At the r2SCAN+rVV10 level, molybdenum(110) grown on BaCu2O2(001) shows a shortest distance across of 1.87 Å and an interface dipole of 2.60 eV. At the r²SCAN level, InAlAs2(001) covered by vanadium disilicide shows an interface energy of 1.59 J/m². At the r2SCAN+rVV10 level, tungsten disulfide (0001) grown on silicon(110), fit 2 shows a work of separation of 0.246 J/m², a shortest distance across of 3.04 Å and an interface dipole of -0.129 eV. At the r2SCAN+rVV10 with HSE06 band edges level, zirconium nitride (100) on a strontium telluride (100) substrate (remark: this method failed a lab check: a barrier's change between two metals on one substrate) shows an electron barrier of -0.00171 eV and a hole barrier of 2.20 eV. At the r2SCAN+rVV10 level, P63/mmc Ti2AlC(0001) on C2/m As2Te3(100) (remark: this method failed a lab check: work of separation) shows a work of separation of 3.32 J/m². According to r2SCAN+rVV10, P-6m2 TaN(10-10) on F-43m LiZnN(110) has a shortest distance across of 1.94 Å and an interface dipole of 2.58 eV. According to r2SCAN+rVV10, copper(100) grown on barium stannate (100) has a shortest distance across of 2.08 Å and an interface dipole of 0.654 eV. According to r²SCAN, strontium zincate (Pnma, No. 62) has a formation energy of -2.32 eV/atom. At the r2SCAN+rVV10 with HSE06 band edges level, the zirconium triselenide (001)/zinc oxide (11-20) heterointerface shows a valence offset (film less substrate) of 0.721 eV and a conduction offset (film less substrate) of -0.854 eV. At the r2SCAN+rVV10 with HSE06 band edges level, R-3m GeSb2Te4(0001) on P63/mmc BN(0001) shows a valence offset (film less substrate) of 2.12 eV and a conduction offset (film less substrate) of -3.17 eV. At the r2SCAN+rVV10 with HSE06 band edges level, the thallium indium diselenide (100)/NaTmS2(0001) heterointerface (remark: 4f levels left out) shows a valence offset (film less substrate) of -0.909 eV and a conduction offset (film less substrate) of -3.13 eV. At the r²SCAN level, the a-HfSiO4/CoCr interface (remark: a learned potential made the glass) shows a work function of the parted electrode of 4.07 eV and a unrelaxed work of separation of 1.43 J/m².